First-principles data

With HSE06 on r²SCAN geometries, we obtain for an O atom (bonded to 2 In, 1 Ga and 1 Zn; 3.90 Å from the defect) at interstitial H (charge -1; as a hydroxyl; nearest metals Ga at 2.3 Å, Zn at 2.6 Å, Ga at 2.7 Å, Ga at 3.0 Å and In at 3.6 Å) in low-density amorphous InGaZnO4 (5.24 g/cm³) (remark: such values missed their lab check; a learned potential made the glass; metals trap two of the electrons, and in HSE06 such forms are almost never as stable as charge +1) a ¹⁷O quadrupolar coupling constant C_Q of -3.42 MHz.